Computed values

RPBE gives the Mn atom occupying one Al site at a Σ11 (113)/[1-10] symmetric tilt grain boundary in Cu3Au-type Al3Sc (one impurity atom per 1.11 nm²) (remark: not checked against measurements) a solute-induced change in the work of separation per solute atom in the Rice-Wang model, lowest-energy site on either fracture surface (negative = embrittling) of 0.17 eV. DFT-r2SCAN gives S in fcc Au at the Σ = 11 symmetric tilt boundary, GB plane (113), rotation axis [1-10] (one impurity atom per 0.71 nm²) (remark: only its sign was checked against measurements) a solute-induced change in the work of separation per solute atom in the Rice-Wang model, lowest-energy site on either fracture surface (negative = embrittling) of -1.67 eV and a segregation-induced change in ideal work of fracture per unit area, solute at its most stable site on either fracture surface of -0.38 J/m2. RPBE predicts that Si on the Al site at the (112)[1-10] symmetric tilt grain boundary in θ-CuAl2 (one impurity atom per 0.83 nm²) (remark: not checked against measurements; the fracture surfaces are metastable) has a ΔW_sep per solute atom (Rice-Wang), as-cleaved solute site, negative for embrittlement of -0.31 eV. DFT-PBEsol predicts that Ru segregant at the Σ3 (111)[1-10] STGB in bcc W (one impurity atom per 0.70 nm²) (remark: only its sign in r2SCAN was checked against measurements) has a solute-induced change in the work of separation per solute atom in the Rice-Wang model, lowest-energy site on either fracture surface (negative = embrittling) of 0.00 eV. DFT-PBEsol gives titanium at the coherent interface between Ir(111) and Ru(0001) (A = 0.77 nm² per solute, coincidence lattice of 1:1 surface meshes, azimuthal rotation 0°, Ru strained by 0.5% and 0.5%) (remark: the same calculation in r2SCAN missed its lab check; an idealized interface, with no sites tried inside the Ru; the conductor would break within itself first) a Rice-Wang ΔW_sep per solute, solute retained on the cleaved Ru surface (< 0 embrittling) of 1.83 eV. DFT-PBEsol predicts that Ni at the Σ17 (530)[001] symmetric tilt boundary in bcc Mo (one impurity atom per 0.87 nm²) (remark: only its sign in r2SCAN was checked against measurements) has a solute-induced change in the work of separation per solute atom in the Rice-Wang model, lowest-energy site on either fracture surface (negative = embrittling) of -0.32 eV. DFT-r2SCAN gives Mg at the Ru(0001)/Si-terminated 3C-SiC(111) coincidence interface (areal solute density 1/0.76 nm⁻², commensurate 4:3 surface cells, θ = 30°, ε(SiC) = 1.4%, 1.4%) (remark: this method missed its lab check; an idealized interface, with no sites tried inside the SiC; includes a transfer of charge that parted faces wouldn't have) an effect of solute on work of separation, per solute atom, Rice-Wang (positive = cohesion-enhancing, negative = embrittling), SiC-side fracture surface carrying the solute of -0.49 eV and a change in work of separation per unit area, solute on the SiC fracture surface of -0.10 J/m2. DFT-r2SCAN predicts that ruthenium at the coincidence-lattice interface of rhodium (111) with the tantalum-terminated (0001) face of WC-type TaN (areal solute density 1/1.00 nm⁻², commensurate 16:13 surface cells, θ = 13.9°, ε(TaN) = 1.5%, 1.5%) (remark: this method missed its lab check; an idealized interface, with no sites tried inside the TaN; the host has moments that may be an artifact; the conductor would break within itself first) has an effect of solute on work of separation, per solute atom, Rice-Wang (positive = cohesion-enhancing, negative = embrittling), TaN-side fracture surface carrying the solute of -0.58 eV and a change in work of separation per unit area, solute on the TaN fracture surface of -0.09 J/m2. DFT-PBEsol predicts that Ge impurity at the hcp-Ru Σ13(31-40)[0001] STGB (one impurity atom per 0.83 nm²) (remark: only its sign in r2SCAN was checked against measurements) has a solute-induced change in the work of separation per solute atom in the Rice-Wang model, lowest-energy site on either fracture surface (negative = embrittling) of -1.18 eV. DFT-r2SCAN predicts that Al replacing Si at the Σ3 (111)[1-10] symmetrical tilt grain boundary in C1 NiSi2 (one impurity atom per 0.88 nm²) (remark: not checked against measurements) has a solute-induced change in the work of separation per solute atom in the Rice-Wang model, lowest-energy site on either fracture surface (negative = embrittling) of -0.58 eV, a segregation-induced change in ideal work of fracture per unit area, solute at its most stable site on either fracture surface of -0.11 J/m2 and a free surface segregation energy E_seg (bulk NiSi2 substitutional reference, solute in its lowest-energy site on either fracture surface, exothermic negative) of -0.01 eV. DFT-r2SCAN gives interstitial C at the coincidence interface of B20 CoSi(001) with TiN(001) (areal solute density 1/0.77 nm⁻², commensurate 4:9 surface cells, θ = 0°, ε(TiN) = -2.4%, -2.4%) (remark: this method missed its lab check; an idealized interface, with no sites tried inside the TiN; r2SCAN probably overstates its magnetism; the host has moments that may be an artifact; the interface was relaxed in a higher electronic state) an effect of solute on work of separation, per solute atom, Rice-Wang (positive = cohesion-enhancing, negative = embrittling), CoSi-side fracture surface carrying the solute of 0.36 eV and a change in work of separation per unit area, solute on the CoSi fracture surface of 0.08 J/m2. DFT-r2SCAN gives the W_Mo substitutional defect at the (114) symmetric [1-10]-tilt grain boundary in C11b MoSi2 (one impurity atom per 0.81 nm²) (remark: not checked against measurements; the host has moments that may be an artifact; the fracture surfaces are metastable) a ΔW_sep per solute atom (Rice-Wang), as-cleaved solute site, negative for embrittlement of 0.30 eV, an areal change in separation energy caused by the solute, with no solute rearrangement to other sites on the fracture surface of 0.06 J/m2 and a free surface segregation energy E_seg (bulk MoSi2 substitutional reference, solute not moved from its as-cleaved site, exothermic negative) of 0.32 eV. DFT-r2SCAN predicts that Sb substituting for Si at the coincidence interface of tetragonal WSi2(110) with N-terminated TiN(111) (one solute atom per 0.71 nm², matched at 4:9 surface cells, rotated by 0.2°, TiN strained by 1.2% and 0.4%) (remark: this method missed its lab check; an idealized interface, with no sites tried inside the TiN; the fracture surfaces are metastable) has an effect of solute on work of separation, per solute atom, Rice-Wang (positive = cohesion-enhancing, negative = embrittling), WSi2-side fracture surface carrying the solute of -2.04 eV and a change in work of separation per unit area, solute on the WSi2 fracture surface of -0.46 J/m2. RPBE gives Zn solute at the Σ3 (112)[1-10] STGB in fcc Rh (one impurity atom per 0.71 nm²) (remark: only its sign in r2SCAN was checked against measurements) a ΔW_sep per solute atom (Rice-Wang), as-cleaved solute site, negative for embrittlement of -0.44 eV. DFT-r2SCAN gives Zn at the Mo(110)/Si-terminated 3C-SiC(111) coincidence interface (areal solute density 1/0.84 nm⁻², commensurate 6:5 surface cells, θ = 19.5°, ε(SiC) = 2.3%, 0.2%) (remark: this method missed its lab check; an idealized interface, with no sites tried inside the SiC; includes a transfer of charge that parted faces wouldn't have) an effect of solute on work of separation, per solute atom, Rice-Wang (positive = cohesion-enhancing, negative = embrittling), SiC-side fracture surface carrying the solute of -1.01 eV and a change in work of separation per unit area, solute on the SiC fracture surface of -0.19 J/m2. DFT-r2SCAN predicts that O substituting for N at the Σ13 (510)[001] symmetric tilt grain boundary in rock-salt TiN (one impurity atom per 0.91 nm²) (remark: not checked against measurements) has a solute-induced change in the work of separation per solute atom in the Rice-Wang model, lowest-energy site on either fracture surface (negative = embrittling) of -0.27 eV, a segregation-induced change in ideal work of fracture per unit area, solute at its most stable site on either fracture surface of -0.05 J/m2 and a free surface segregation energy E_seg (bulk TiN substitutional reference, solute in its lowest-energy site on either fracture surface, exothermic negative) of -0.71 eV. r2SCAN+rVV10 gives P_Si at the coincidence-site interface between C54 TiSi2(001) and bilayer graphene (1 solute/0.59 nm², 1:4 surface cells, twisted by 0.1°, graphene strained by -2.8% and -3.4% in plane, shortest axis a and longest c) (remark: the same calculation in r2SCAN missed its lab check; an idealized interface, with no sites tried inside the graphene; the fracture surfaces are metastable) an effect of solute on work of separation, per solute atom, Rice-Wang (positive = cohesion-enhancing, negative = embrittling), TiSi2-side fracture surface carrying the solute of 0.15 eV and a change in work of separation per unit area, solute on the TiSi2 fracture surface of 0.04 J/m2. DFT-r2SCAN gives Cl at the coincidence-lattice interface of Ru(0001) on Ti(0001) (A = 1.01 nm² per solute, coincidence lattice of 16:13 surface meshes, azimuthal rotation 13.9°, Ti strained by 2.2% and 2.2%) (remark: this method missed its lab check; an idealized interface, with no sites tried inside the Ti; a lower structure may exist; a lower, rearranged form isn't counted; the conductor would break within itself first) a Rice-Wang ΔW_sep per solute, solute retained on the cleaved Ru surface (< 0 embrittling) of -4.54 eV and a change in the Griffith work of interfacial separation due to the solute (solute on the Ru fracture surface) of -0.72 J/m2. RPBE predicts that In segregated to the coincidence interface between Mo(110) and TiN(001) (areal solute density 1/0.84 nm⁻², commensurate 12:10 surface cells, θ = 26.2°, ε(TiN) = -1.9%, -4.1%) (remark: the same calculation in r2SCAN missed its lab check; an idealized interface, with no sites tried inside the TiN; the fracture surfaces are metastable) has a Rice-Wang ΔW_sep per solute, solute retained on the cleaved Mo surface (< 0 embrittling) of -1.97 eV. DFT-PBEsol predicts that Cu substituting for Mo at the coincidence interface of tetragonal MoSi2(110) with Ti(0001) (one solute atom per 0.71 nm², matched at 4:9 surface cells, rotated by 0.1°, Ti strained by 2.8% and 2.5%) (remark: the same calculation in r2SCAN missed its lab check; an idealized interface, with no sites tried inside the Ti; the conductor would break within itself first) has an effect of solute on work of separation, per solute atom, Rice-Wang (positive = cohesion-enhancing, negative = embrittling), MoSi2-side fracture surface carrying the solute of -0.47 eV. RPBE predicts that the Co_Si substitutional defect at the (112) symmetric [1-10]-tilt grain boundary in C11b WSi2 (one impurity atom per 0.82 nm²) (remark: not checked against measurements) has a ΔW_sep per solute atom (Rice-Wang), as-cleaved solute site, negative for embrittlement of 0.66 eV. DFT-r2SCAN gives Mn substituting for Si at the coincidence interface of tetragonal MoSi2(110) with Si-terminated 3C-SiC(111) (one solute atom per 0.71 nm², matched at 4:9 surface cells, rotated by 0.1°, SiC strained by -2% and -2.3%) (remark: this method missed its lab check; an idealized interface, with no sites tried inside the SiC) an effect of solute on work of separation, per solute atom, Rice-Wang (positive = cohesion-enhancing, negative = embrittling), MoSi2-side fracture surface carrying the solute of -0.32 eV and a change in work of separation per unit area, solute on the MoSi2 fracture surface of -0.07 J/m2. DFT-r2SCAN predicts that interfacial P at coincident W(001)/TiN(001) (areal solute density 1/0.80 nm⁻², commensurate 8:9 surface cells, θ = 45°, ε(TiN) = -0.2%, -0.2%) (remark: this method missed its lab check; an idealized interface, with no sites tried inside the TiN) has an effect of solute on work of separation, per solute atom, Rice-Wang (positive = cohesion-enhancing, negative = embrittling), TiN-side fracture surface carrying the solute of 1.82 eV and a change in work of separation per unit area, solute on the TiN fracture surface of 0.36 J/m2. RPBE predicts that Pt impurity at the Σ5 (210)[001] symmetric tilt grain boundary in face-centered cubic Cu (one impurity atom per 0.86 nm²) (remark: only its sign in r2SCAN was checked against measurements) has a ΔW_sep per solute atom (Rice-Wang), as-cleaved solute site, negative for embrittlement of 0.55 eV.